compound, symmetry, method, formation energy from the elements [eV per atom]
Cu2MgO4, P-1, r2SCAN+rVV10, -1.27
NdYTe3, Cmcm, r2SCAN meta-GGA, -1.70
CaY2Pd3, P-1, r2SCAN meta-GGA, -0.79
Ba3Ir4Sn4, I-43m, r2SCAN+rVV10, -0.56